First-principles data

reaction of adsorbed H$_2$ with adsorbed Cl to give adsorbed HCl and adsorbed H on Ir(111) pre-covered with 7.8 Cl atoms per nm², simulation cell of 1.03 nm² in the surface plane; harmonic transition-state theory on rev-vdW-DF2 (remark: this method missed its lab check on clean surfaces' barriers; the layer rearranges into a higher form than its reference, and a lower one may exist; the search may have missed a lower arrangement of the layer); log10 of the site-normalized forward rate constant in s⁻¹ at unit coverages, 200 °C: 9.4; log10 of the site-normalized forward rate constant in s⁻¹ at unit coverages, 300 °C: 10.0; log10 of the site-normalized forward rate constant in s⁻¹ at unit coverages, 400 °C: 10.4; common logarithm of the rate constant of the back reaction in s⁻¹ per site, at 300 °C and unit coverages: 7.5